Calculated properties

formula	symmetry	case	method	remark	result	measured
Mo4W3	C2/m	-	EAM (force field)	-	mean atomic volume 15.8 A^3/atom	-
Ni2B (dinickel boride)	I4/mcm	-	DFT (PBE)	-	N(E) within ~0.2 eV of EF 0.623 states/eV per atom	-
InBPSb	P3m1	(11-20) surface, 5.8 Å film	DFT (PBEsol)	-	average nearest-neighbor distance ⟨dNN⟩ 2.143 Å; vertical distance between the film's topmost and bottommost nuclei 4.292 Å; shortest interatomic distance d_min 1.857 Å	-
ordered Zr0.5Ti0.5N(110) surface	P4/mmm	8.9 Å thick film	rVV10	-	work function φ 2.59 eV	-
PbBr2	R-3m	sheet, 3 layers	DFT-LDA	-	conduction band minimum below the vacuum level 4.72 eV	-
Al4CuRh(100) surface	I422	12.1 Å thick film	PET-OMAD-S (machine-learned potential)	-	surface energy per unit area 1.67 J m-2	-
Ta6Ni16Si7	Fm-3m	Ge substituting for Si (site 1 of 2), 1 in 7	DFT (PBE)	doubtful: it includes the strain energy of another functional's geometry	substitution energy E_sub 1.28 eV	-
As2Fe3Pt3Sb	P-62m	-	DFT (PBEsol)	-	calculated band-gap energy 0.00 eV	-
Cs4I12Pb3Sn	I4/m	-	PET-MAD-S 1.6 (machine-learned potential)	-	Hill shear modulus 6.78 GPa; Young's modulus E in the Hill approximation 17.81 GPa; maximum zone-centre vibrational frequency of the computational cell 116.2 cm^-1; energy of mixing ΔE_mix (reference states: CsSnI3 and CsPbI3, both in space group P4/mbm) 1.149 meV atom⁻¹	-
TiSe	Pnma	(100) surface, 16.0 Å film	DFT (PBE)	-	calculated band-gap energy 0.00 eV	-
Ta	Im-3m	Zr substituting for Ta, 1 in 32	r²SCAN+rVV10	doubtful: it includes the strain energy of another functional's geometry	substitution energy E_sub 0.58 eV	-
BaBe3O4	P-62c	-	DFT (PBE)	-	lattice constant a 4.683 Å; c 9.273 Å	-
Bi2Te3 (bismuth telluride)	R-3m	atomically thin sheet, 1-layer	vdW-DF-cx	-	conduction band minimum below the vacuum level 4.43 eV	Bi2Te3 (R-3m): electron affinity 5.2 eV
LaAlTe3	I-4m2	(100) surface, 8.8 Å film	DFT (PBEsol)	-	average nearest-neighbor distance ⟨dNN⟩ 2.740 Å; vertical distance between the film's topmost and bottommost nuclei 10.68 Å; shortest interatomic distance d_min 2.572 Å	-
InPbTe2(11-20) surface	R-3m	9.0 Å thick film	DFT (PBE)	-	N(E) within ~0.2 eV of EF 0.222 states/eV per atom	-
GaAlB2N4	Cm	(010) surface, 7.1 Å film	PBE0@PBE	-	calculated band-gap energy 4.12 eV	-